Computed values

1. fragmentation of adsorbed Si₃H₈ into adsorbed SiH₃SiH₂SiH₂ and one hydrogen adatom on the Si-terminated (111) face of C54 TiSi₂ precovered with chlorine at an areal density of 10.3 atoms/nm², periodic surface cell of 1.36 square nanometres: RPBE//rev-vdW-DF2 (remark: the surface itself rearranges; the layer rearranges into a lower form than its reference; an adsorbed state may be short-lived; it may split as it lands; the layer has a lower arrangement that the search missed; counts from the reactant's rearranged layer; the top may be too high, as its layer is in a higher form than the reactant's; may include a further rebuilding of the surface; the reactant is unbound in this method, so this means little) reaction barrier measured from the adsorbed reactant 2.95 eV
2. SiMe2Cl2 adsorbed on α-cristobalite SiO2(101) with 2.4 OSiMe3 and 2.4 OH per nm², molecular adsorbate, areal density 0.61 nm⁻²: r2SCAN+rVV10 (remark: one of several forms of this termination) adsorption-induced deformation energy of the surface 0.06 eV, deformation energy of the adsorbate 0.00 eV, E_int between the deformed adsorbate and surface -0.48 eV, non-local van der Waals contribution to the adsorption energy -0.36 eV
3. Li2La2Si3 [Cmcm], r2SCAN structure, axes a < c < b: r2SCAN average Fermi velocity 4.24 ×10⁵ m/s
4. Si2ON2 [Cmc21], vanadium (V, which isn't a vacancy) on Si's site: HSE06 (remark: this method missed its lab check) highest stable charge q 1 e
5. beta-Si₃N₄, La incorporated on the Si sublattice, q = -1, La displaced from the lattice site on relaxation, similar to a vacancy–interstitial complex: PBEsol (remark: its small supercell probably lowers the symmetry) minimum lanthanum–nitrogen separation within the combined coordination environment of La and its starting site 2.29 Å, La–N stretching force constant for the nearest N among the neighbors of La and of its initial site 7.2 eV/Å², distance r(La–N) for the 2nd to 3rd nearest of the N atoms adjacent to La or to its site before relaxation 2.38 Å, La–N bond-stretching force constant k (2nd–3rd closest N among the neighbours of La and of its original site) 4.4 eV/Å², 4th shortest La···N contact distance among N atoms adjacent to La or to its initial position 2.51 Å, k_stretch(La–N) for the 4th closest N to La among those adjacent to it or to its initial site 3.0 eV/Å²
6. the first intermediate in the aqueous cleavage of the Si-N bond of Si(NH2)F2-NH2 (a cluster model of silicon nitride) by water (helped by H3PO4), 3 further explicit waters, etchant at 1 mol/L, associative path; at this point: adduct: ωB97M-V/SMD//B3LYP-D4 bond order (Wiberg) of the Si–N linkage to the departing fragment 0.44, IAO partial charge of the central Si 1.92 e, IAO atomic charge on the departing N atom -0.78 e, Wiberg index of the Si–O bond just formed 0.66
7. LiGa [Fd3̄m, #227], DFT-r2SCAN optimised crystal structure: LAK + Boltzmann transport with a constant mean free path (remark: the same calculation in r2SCAN missed its lab check; may not be converged) ordinary low-field Hall coefficient RH at 295 K (negative for electrons) 7.99 ×10⁻¹⁰ m³/C
8. bare W(110), reaction Ru(tmm)(CO)3 → C7H5O3Ru* + H* (by C-H scission; Ru(tmm)(CO)3 = tricarbonyl(trimethylenemethane)ruthenium) at a full inhibitor layer of 3-hexyne (bound by hexyne → C6H9* + ½ H2; 3.4 per nm²), 1.48 nm² cell: rev-vdW-DF2//r2SCAN+rVV10 (remark: not checked against measurements; the top may be a constrained point on the way into the layer) ETS − E(separated reactants) 2.87 eV, Ea from the adsorbed state 3.28 eV, transition-state energy difference between the inhibited and uninhibited surfaces (inhibited − uninhibited, each at its best site) 7.87 eV
9. the gas-phase reaction SiMe3(nPr) → SiHMe3 + propene: ωB97M-V//PBE0-D3(BJ) (remark: not checked against measurements) ΔH‡ (298 K), one step 357.4 kJ mol⁻¹, one-step Gibbs energy of the transition state relative to the reactants at 298 K and 1 bar 358 kJ mol⁻¹, one-step Gibbs energy of the transition state relative to the reactants at 500 K and 1 bar 358 kJ mol⁻¹, one-step Gibbs energy of the transition state relative to the reactants at 700 K and 1 bar 358 kJ mol⁻¹
10. α-Al₂O₃ [R3̄c, #167], pair made of Ge incorporated on the Al sublattice and C incorporated on the O sublattice, charge -1, atom: Ge with 1 C at 1.78 Å and 5 O at 1.90 to 2.16 Å, part of the defect: r2SCAN Ge Bader charge q (ground state) 2.08 e
11. YCo₂B₂ [I4/mmm, #139]: r2SCAN + Boltzmann transport (remark: this method missed its lab check) electrical resistivity due to phonon scattering at 373 K, current along a 19.7 μΩ·cm, c-axis phonon-limited resistivity at 373 K 12.9 μΩ·cm, directionally averaged electron-phonon resistivity at 373 K 16.7 μΩ·cm
12. amorphous InGaZnO4 of low density (5.24 g/cm³), Zn atom (bonded to 3 O; to 4 O without the defect; 2.18 Å from the defect) at an O vacancy (charge 0; the missing O was bonded to 2 Ga and 1 Zn; nearest metals Ga at 1.4 Å, Ga at 1.6 Å, Zn at 2.2 Å, Ga at 3.3 Å and In at 3.3 Å): r2SCAN (remark: such values missed their lab check; a learned potential made the glass) C_Q(⁶⁷Zn) 45.9 MHz, EFG asymmetry parameter η 0.67